First-principles data

Al(111) (clean surface), Cl atom (in Cl2HSi; bonded to Si) of reacted SiHCl3 (split into Cl2HSi (on Al) and Cl (on Al)), surface coverage 0.91 nm⁻² by RPBE ΔSCF on r²SCAN+rVV10 geometries (remark: its lab check passed, but had no case like this; other products may be lower) -> core-level Cl 2p3/2 binding energy (from the Fermi level, calibrated to one measured line) 199.29 eV
am-HfO2 with a surface F concentration of 6.7 at./nm², Cl atom (bonded to B, and to Hf of the surface; Cl-B 1.97 Å, Cl-surface Hf 2.62 Å) of intact adsorbed BCl3, surface coverage 0.84 nm⁻² by HSE06 ΔSCF on r²SCAN+rVV10 geometries (remark: its lab check passed, but had no case like this; one small patch, and a learned potential made the glass; the surface is metastable, as it has a lower form) -> core-level Cl 2p3/2 binding energy (from the vacuum level of the adsorbate-free surface, calibrated to one measured line) 205.15 eV
bare Cu(110), Cl atom (in ClH2Si; bonded to Si) of the adsorbed product of the step SiH2Cl2 → SiH2Cl* + Cl*, coverage 0.93 per nm² by PBEsol ΔSCF on r²SCAN+rVV10 geometries (remark: its lab check passed, but had no case like this; the product may have lower forms) -> core-level Cl 2p3/2 binding energy (from the Fermi level, calibrated to one measured line) 198.95 eV
bare C54-TiSi2(001), Cl atom (bonded to Ti of the surface; Cl-surface Ti 2.26 Å; one of 2 alike) of reacted GeCl4 (split into Ge (on Si) and 4 × Cl (on Ti)), coverage 0.64 per nm² by PBEsol ΔSCF on r²SCAN+rVV10 geometries (remark: its lab check passed, but had no case like this; the thin slab distorts; the surface is metastable, as it has a lower form; other products may be lower) -> core-level Cl 2p3/2 binding energy (from the Fermi level, calibrated to one measured line) 198.01 eV
bare Ge(100), with buckled dimers (p(2×2)), Cl atom (bonded to Si, and to Ge of the surface) of intact adsorbed Si2Cl6, coverage 0.78 per nm² by r²SCAN ΔSCF on r²SCAN+rVV10 geometries (remark: its lab check passed, but had no case like this; at best metastable, as a reacted form is lower) -> core-level Cl 2p3/2 binding energy (from the vacuum level of the adsorbate-free surface, calibrated to one measured line) 204.44 eV
Pt(111) (clean surface), Cl atom (in Cl3MoO; bonded to Mo, and to Pt of the surface; one of 2 alike) of the adsorbed product of the step MoOCl4 → MoOCl3* + Cl*, surface coverage 0.94 nm⁻² by r²SCAN ΔSCF on r²SCAN+rVV10 geometries (remark: its lab check passed, but had no case like this; the program warned about the relaxation's electronic state; the product may have lower forms) -> core-level Cl 2p3/2 binding energy (from the Fermi level, calibrated to one measured line) 198.06 eV
bare Co(0001), Cl atom (bonded to 3 Co of the surface) of reacted WOCl4 (split into Cl3OW (on Co) and Cl (on Co)), coverage 1.19 per nm² by RPBE ΔSCF on r²SCAN+rVV10 geometries (remark: its lab check passed, but had no case like this; other products may be lower) -> core-level Cl 2p3/2 binding energy (from the Fermi level, calibrated to one measured line) 198.65 eV
Mo(110) (clean surface), Cl atom (in Cl3OW; bonded to W, and to 2 Mo of the surface) of reacted WOCl4 (split into Cl3OW (on Mo) and Cl (on Mo)), surface coverage 0.89 nm⁻² by PBEsol ΔSCF on r²SCAN+rVV10 geometries (remark: its lab check passed, but had no case like this; other products may be lower) -> core-level Cl 2p3/2 binding energy (from the Fermi level, calibrated to one measured line) 199.81 eV
hydroxylated rutile SnO2(110), with 4.7 terminal OH and 4.7 bridging OH per nm², Cl atom (in Cl3Ti; bonded to Ti; accepting 2 H bonds from O) of the adsorbed product of the step O-H* + TiCl4 → O-TiCl3* + HCl, coverage 0.78 per nm² by r²SCAN ΔSCF on r²SCAN+rVV10 geometries (remark: its lab check passed, but had no case like this; the product may have lower forms) -> core-level Cl 2p3/2 binding energy (from the vacuum level of the adsorbate-free surface, calibrated to one measured line) 203.75 eV
bare (111) face of Cu2O, Cl atom (in Cl2HSi; bonded to Si, and to Cu of the surface) of reacted SiHCl3 (split into Cl2HSi (on Cu and O) and Cl (on Cu)), surface coverage 0.81 nm⁻² by PBEsol ΔSCF on r²SCAN+rVV10 geometries (remark: its lab check passed, but had no case like this; another termination may be more stable; the surface is metastable, as it has a lower form; includes a rearrangement of the slab; other products may be lower) -> core-level Cl 2p3/2 binding energy (from the vacuum level of the adsorbate-free surface, calibrated to one measured line) 205.63 eV
GaN(10-10), with one F on each top Ga and one H on each top N, Cl atom (in Cl4Hf; bonded to Hf, and to Ga of the surface; accepting an H bond from N) of reacted HfCl4 (turned into Cl4FHf (with F from the slab, on F and Ga)), surface coverage 1.01 nm⁻² by PBEsol ΔSCF on r²SCAN+rVV10 geometries (remark: its lab check passed, but had no case like this; other products may be lower) -> core-level Cl 2p3/2 binding energy (from the vacuum level of the adsorbate-free surface, calibrated to one measured line) 205.29 eV
Si(111) with a full monolayer of Cl, one bound to each top Si atom, surface Cl atom (bonded to Ru of the adsorbate; 2.3 Å above the adsorbate-free surface's top heavy atom) beside reacted RuO4 (split into ClO2Ru (with Cl from the slab, on Si) and 2 × O (on Si)), surface coverage 0.87 nm⁻² by PBEsol ΔSCF on r²SCAN+rVV10 geometries (remark: its lab check passed, but had no case like this; other products may be lower; less sure, as electrons probably drifted into a level that the hole pulls down) -> core-level Cl 2p3/2 binding energy (from the vacuum level of the adsorbate-free surface, calibrated to one measured line) 203.89 eV